Calculated properties

Task: estimate the HISS result for Al on Si's site next to interstitial Cr in diamond cubic Si [Fd-3m] (net spin 4 μB at charge +1 and 5 μB at charge 0) (remark: the carrier changes its orbital on the way; such barriers missed their lab check, and real ones can be far lower).
Answer: ΔE_b for h⁺ capture (Marcus), initial charge state 0 0.35 eV